compound & theory & remark & result \\
\hline
Fm-3m Cu(100) on Pna21 ZnSiN2(100), fit 2 & r2SCAN+rVV10 with HSE06 band edges & this method failed a lab check: a barrier's change between two metals on one substrate & n-type barrier height 2.53 eV; p-type barrier height 2.35 eV \\
Li3P(10-10) on WSe2(0001) & r2SCAN+rVV10 & - & work of separation (WoS) 0.292 J/m^2; shortest distance across the interface 2.68 Å; interface dipole (ID) -0.794 eV \\
Fm-3m SrO(100) on Fm-3m SrSe(100) & r2SCAN+rVV10 with HSE06 band edges & - & valence band offset ΔE_v (positive if lower in the substrate) -0.270 eV; conduction band offset ΔE_c (positive if lower in the substrate) 1.57 eV \\
Pt(111) on NbB2(11-20), coincidence cell 4 & r2SCAN+rVV10 & - & work of separation (WoS) 4.98 J/m^2; shortest distance across the interface 2.08 Å; contact potential difference 1.08 eV \\